DFT results

When the reaction GeH4(g) → GeH3* + H* (dissociative adsorption; GeH3 goes to the Al rest atom and H to the Al adatom) at an adatom and the nearest rest atom (bare Al and bare Al) on clean AlN(0001) surface with aluminum adatoms in a (2×2) arrangement (1.00 nm² surface cell) is calculated with r²SCAN+rVV10, the d(Ge–Al) at the TS (bond formed) is 3.36 Å, the d(H–Al) at the TS (bond formed) is 2.21 Å, the TS bond length of the Ge–H bond that is cleaved is 1.56 Å and the lower limit of the transition-state imaginary frequency is 187 cm^-1.